## rhombohedral magnesium lead tin sulfide Mg2Pb2SnS5(11-20) surface (space group R3m, No. 160), 7.9 Å thin film
DFT (r2SCAN) results
remark: doubtful: the cells may differ in a second way, such as a distortion that only some of them made, so their differences needn't come from the stated change
surface energy: 0.28 J/m2

## nickel hafnium arsenide NiHfAs2, film, in (100) orientation,, film thickness ~10 Å, plane indexed on the ordered lattice
HSEsol results
work function: 4.53 eV

## cubic barium lanthanum ruthenium oxide Ba2LaRuO6 (space group Fm-3m, No. 225)
r2SCAN+D3(BJ)-ATM results
remark: not the ground state
magnetic moment: 0.30 μB/atom

## trigonal V-Mo compound V5Mo (space group P-3m1, No. 164), neutral vanadium antisite on the Mo site, supercell of 36 atoms, under vanadium-rich conditions
MS1 results
remark: doubtful: it includes the strain energy of another functional's geometry
formation energy: -0.03 eV

## β-Ti3Au (space group Pm-3n), Ru substituting for Ti, 1 in 24
hybrid DFT (HSE06) results
density of states within about 0.4 eV of the Fermi level: 0.578 states/eV per atom

## tetragonal Mg-La-Al compound Mg4La5Al (space group P4/mmm, No. 123)
DFT-PBEsol results
density of states within about 0.4 eV of the Fermi level: 0.955 states/eV per atom

## cobalt chromium telluride CoCr2Te4, film, in (001) orientation,, film thickness ~12 Å, plane indexed on the ordered lattice
hybrid DFT (HSE06) results
work function: 4.86 eV

## orthorhombic copper zinc germanide Cu14ZnGe (space group Amm2, No. 38)
DFT (LDA) results
density of states within about 0.4 eV of the Fermi level: 0.301 states/eV per atom

## 4H-SiC (space group P63mc), neutral Co interstitial, 72-atom cell, from the pure elements
MACE-MPA-0 (machine-learned potential) results
formation energy: 4.18 eV

## hexagonal Ba-Pd-Ga compound BaPd3Ga2 (space group P6/mmm, No. 191), Au on the Pd site, 1-in-18 replacement
WC results
density of states within about 0.4 eV of the Fermi level: 0.373 states/eV per atom

## rhombohedral lithium hexachloroiridate(IV) (space group R-3, No. 148), isolated sheet, 1L
PBEsol+SOC results
magnetic moment: 0.03 μB/atom

## orthorhombic Cs2ZnCl3F2 (space group Amm2, No. 38)
TM results
density of states within about 0.4 eV of the Fermi level: 1.106 states/eV per atom

## monoclinic ZrTeSe4 (space group P2/m, No. 10), Hf on the Zr site, 1-in-4 replacement
vdW-DF-cx results
calculated widest gap near the Fermi level: 0.722 eV
calculated gap between filled and empty levels: 0.722 eV

## triclinic niobium tungsten oxide Nb3WO6 (space group P1, No. 1), neutral H interstitial defect, relative to the pure elements, supercell of 30 atoms
DFT-PBEsol results
remark: doubtful: it relaxed to a cell whose proportions differ from the given one's by over 8%
formation energy: 0.60 eV

## trigonal CaH2O2 (space group P-3m1, No. 164), neutral H-site vacancy, supercell of 45 atoms
DFT (LDA) results
net spin moment of the cell: 1 μB
largest spin moment on one atom: 0.868 μB

## rhombohedral titanium rhodium carbide Ti2RhC (space group R-3m, No. 166), B on the C site, 1-in-7 replacement
r2SCAN+SOC results
remark: doubtful: it includes the strain energy of another functional's geometry
substitution energy: 1.46 eV

## monoclinic Pt-Ag compound Pt7Ag5(001) surface (space group C2/m, No. 12), 20.6 Å thin film
r2SCAN+SOC results
calculated band gap: 0.00 eV

## rhombohedral La-Pd-Zn-Al compound LaPd4ZnAl2 (space group R-3m, No. 166), neutral La antisite on the Al site, supercell of 32 atoms
DFT (r2SCAN) results
mean outward shift of the defect site's first shell of neighbours: 0.189 Å
largest shift of a host atom: 0.333 Å

## Sr5Ga5Bi (space group P-6m2), neutral Sr vacancy (14-fold site), 33-atom cell
hybrid DFT (HSE06) results
density of states within about 0.4 eV of the Fermi level: 0.220 states/eV per atom

## HfPd3Te7Se (space group P3m1), Pb substituting for Pd (site 3 of 3), 1 in 9
HSEsol results
density of states within about 0.4 eV of the Fermi level: 0.297 states/eV per atom

## tetragonal Au-Al compound AuAl8(001) surface (space group I4/mmm, No. 139), 8.0 Å thin film
DFT (LDA) results
density of states within about 0.2 eV of the Fermi level: 0.464 states/eV per atom

## tetragonal Ti-Cu-Al compound Ti3Cu2Al (space group P4/mmm, No. 123), Co on the Cu site, 1-in-8 replacement
DFT (r2SCAN) results
remark: doubtful
net spin moment of the cell: 1.76 μB

## α-titanium(10-11) surface, 15.4 Å thin film
hybrid DFT (HSE06) results
density of states within about 0.2 eV of the Fermi level: 0.686 states/eV per atom

## tetragonal Nb-Al compound Nb5Al3 (space group I4/mcm, No. 140)
DFT (r2SCAN) results
volume: 17.2 Å³/atom